r²SCAN on HSE06 geometries gives a magnesium-on-silicon substitution (MgSi) in zincblende SiC (3C polytype, charge 0, spin 1, about C3v symmetry, nucleus: Si with 4 C at 1.89 Å, 3.43 Å from the atom with the most spin, mean of 3 alike) (remark: the isotropic part lacks core polarization) a ²⁹Si isotropic hyperfine coupling constant of 2.33 MHz and an anisotropic ²⁹Si hyperfine constant b (A∥ = a + 2b) of -0.15 MHz.
DD-PBE0 on HSE06 geometries predicts that C on Si's site next to In on Si's site in diamond cubic Si (Fd-3m) (charge 0, spin 1/2, about Cs symmetry, nucleus: Si with 4 Si at 2.34 to 2.36 Å, 3.77 Å from the atom with the most spin, mean of 2 alike) (remark: the cell is far too small for this state; the isotropic part lacks core polarization) has a ²⁹Si isotropic hyperfine coupling constant of -1.98 MHz and an anisotropic ²⁹Si hyperfine constant b (A∥ = a + 2b) of -2.12 MHz.